{"compound": "Ti2SiC", "space_group": "P63/mmc", "method": "r²SCAN", "D_calc [g/cm^3]": 4.39, "E_compound − E_competing phases [meV/atom]": 34, "cohesive energy per atom [eV per atom]": 6.27, "total density of states (TDOS) at EF [per eV per atom]": 0.36}